Calculated properties

| Compound | System | Functional | Remark | Result |
|---|---|---|---|---|
| SiHCl2 adsorbate on Ru(0001) | - | rev-vdW-DF2 | - | net Bader charge on the adsorbate 0.01 e; work function change on adsorption (one adsorbate per 1.02 nm²) 0.04 eV; highest harmonic wavenumber of the adsorbate 1767 cm-1 |
| H2(ads) on Rh(111) precovered with cyclopentadienyl (Cp) groups at 2.5 per nm² | simulation cell of 1.57 nm² in the surface plane | rev-vdW-DF2 | an adsorbed state may be short-lived | net Bader charge on the adsorbate -0.03 e; work function change on adsorption -0.04 eV; highest harmonic wavenumber of the adsorbate 2074 cm-1 |
| aniline adsorbed on fluorinated monoclinic HfO2(-111), with 18.3 F per nm² | adsorbed as the whole molecule, 0.76 per square nanometre | r²SCAN+rVV10 | the surface is metastable, as it has a lower form; a bond of the surface opens | net Bader charge on the adsorbate 0.18 e; vacuum level shift on adsorption -0.91 eV |
| GaCl3 adsorbed on the clean α-Al2O3(0001) surface | adsorbed as the whole molecule, 0.73 per square nanometre | r²SCAN+rVV10 | - | net Bader charge on the adsorbate -0.29 e; vacuum level shift on adsorption 0.29 eV |
| c-CCCCHCH(O)CH/Mo(110) | - | rev-vdW-DF2 | some starts fell apart, so it may be short-lived | net Bader charge on the adsorbate -2.54 e; work function change on adsorption (one adsorbate per 1.12 nm²) -0.36 eV; highest harmonic wavenumber of the adsorbate 2974 cm-1 |
| OH on F/Ir(111) at an F precoverage of 11.6 atoms/nm² | simulation cell of 1.03 nm² in the surface plane | rev-vdW-DF2 | - | net Bader charge on the adsorbate -0.28 e; work function change on adsorption -0.16 eV; highest harmonic wavenumber of the adsorbate 3006 cm-1 |
| WF6 adsorbed on amorphous SiO2 with 2.1 OSiMe3 and 2.1 OH per nm² | coverage 0.69 per nm², intact | r²SCAN+rVV10 | distant slab atoms move, so it may depend on the cell's size; one small patch, and a learned potential made the glass; the surface is metastable, as it has a lower form | net Bader charge on the adsorbate -0.19 e; vacuum level shift on adsorption -0.10 eV |
| SiMeCl3 adsorbed on bare cubic TaN(100), distorted | adsorbed as the whole molecule, 0.65 per square nanometre | r²SCAN+rVV10 | the thin slab distorts; the surface is metastable, as it has a lower form; at best metastable, as a reacted form is lower in r2SCAN+rVV10 | net Bader charge on the adsorbate 0.03 e; work function change on adsorption -0.13 eV |